DFT results

* orthorhombic AlGa3Sb2As2 (Pmm2, no. 25): PET-MAD-S 1.6 (machine-learned potential) Voigt–Reuss–Hill shear modulus 34.38 GPa, VRH Young's modulus 85.91 GPa, νH 0.249, Vickers hardness predicted by an empirical model 5.191 GPa, longitudinal sound velocity vl (polycrystalline) 4.514 km s⁻¹, vt (polycrystal) 2.608 km s⁻¹
* CsNaAsH (P3m1): PET-OMat-S (machine-learned potential) Voigt–Reuss–Hill shear modulus 7.07 GPa, VRH Young's modulus 17.78 GPa, elastic constant C11 28.87 GPa, elastic constant C12 11.43 GPa, elastic constant C13 6.01 GPa, elastic constant C33 14.10 GPa
* ZnTaN2 (P4/mmm): PET-OMat-S (machine-learned potential) Voigt–Reuss–Hill shear modulus 132.3 GPa, VRH Young's modulus 341.8 GPa, elastic constant C11 465.1 GPa, elastic constant C12 166.2 GPa, elastic constant C13 175.9 GPa, elastic constant C33 492.9 GPa
* monoclinic ordered Mg0.75Cd0.25O (C2/m, no. 12): MACE-MPA-0 (machine-learned potential) Voigt–Reuss–Hill shear modulus 80.46 GPa, VRH Young's modulus 202.1 GPa, νH 0.256, longitudinal sound velocity vl (polycrystalline) 7.115 km s⁻¹, vt (polycrystal) 4.074 km s⁻¹, θD^el 612.0 K
* TiRhAg2 (I4/mmm): MACE-MPA-0 (machine-learned potential) Voigt–Reuss–Hill shear modulus 47.46 GPa, VRH Young's modulus 127.8 GPa, elastic constant C11 198.0 GPa, elastic constant C12 167.7 GPa, elastic constant C13 96.58 GPa, elastic constant C33 167.4 GPa
* orthorhombic La2S2Se (Immm, no. 71): PET-OMat-S+D3(BJ) (machine-learned potential) Voigt–Reuss–Hill shear modulus 13.47 GPa, VRH Young's modulus 37.04 GPa, νH 0.375, longitudinal sound velocity vl (polycrystalline) 3.953 km s⁻¹, vt (polycrystal) 1.767 km s⁻¹, θD^el 186.1 K
* orthorhombic Bi3Ru2Co4Mn3 (Imm2, no. 44): MACE-MPA-0 (machine-learned potential) Voigt–Reuss–Hill shear modulus 51.43 GPa, VRH Young's modulus 139.2 GPa, Γ-point frequency of the computational cell's topmost phonon branch 201.5 cm-1, mixing energy relative to MnRu2Bi and MnCo2Bi in the Fm-3m structure 20.54 meV/atom, νH 0.353, longitudinal sound velocity vl (polycrystalline) 4.496 km s⁻¹
* hexagonal CuNaS (P63/mmc, no. 194): vdW-DF2 Voigt–Reuss–Hill shear modulus 17.97 GPa, VRH Young's modulus 46.89 GPa, elastic constant C11 102.8 GPa, elastic constant C12 54.15 GPa, elastic constant C13 13.97 GPa, elastic constant C33 43.16 GPa
* MnRu3Sn8 (P422): MACE-MPA-0 (machine-learned potential) Voigt–Reuss–Hill shear modulus 48.19 GPa, VRH Young's modulus 125.3 GPa, Γ-point frequency of the computational cell's topmost phonon branch 183.3 cm-1, νH 0.300, longitudinal sound velocity vl (polycrystalline) 4.322 km s⁻¹, vt (polycrystal) 2.311 km s⁻¹
* Ba4AsSe2Cl (P2/m): PET-MAD-S 1.6+D3(BJ) (machine-learned potential) Voigt–Reuss–Hill shear modulus 21.76 GPa, VRH Young's modulus 54.15 GPa, νH 0.244, longitudinal sound velocity vl (polycrystalline) 3.683 km s⁻¹, vt (polycrystal) 2.143 km s⁻¹, θD^el 214.7 K
* Cs2KRbTe2 (P-4m2): MACE-MPA-0 (machine-learned potential) Voigt–Reuss–Hill shear modulus 3.22 GPa, VRH Young's modulus 8.84 GPa, elastic constant C11 15.94 GPa, elastic constant C12 11.35 GPa, elastic constant C13 8.16 GPa, elastic constant C33 19.12 GPa
* trigonal HfY2P3 (P-3m1, no. 164): PET-OMAD-S (machine-learned potential) Voigt–Reuss–Hill shear modulus 68.17 GPa, VRH Young's modulus 167.9 GPa, elastic constant C11 190.1 GPa, elastic constant C12 49.09 GPa, elastic constant C13 72.64 GPa, elastic constant C33 169.6 GPa